Simulation summary

Pb3Zn3S2Se4 in Cm, on the lattice of Cd3Zn3S2Se4 by hybrid DFT (HSE06) -> calculated band gap E<sub>g</sub> 1.77 eV
In<sub>2</sub>SnGeSe<sub>4</sub> in P2/m, No. 10 by DFT (r2SCAN) -> mean distance d<sub>avg</sub> of the 6 nearest atoms from the Se site 2.924 angstrom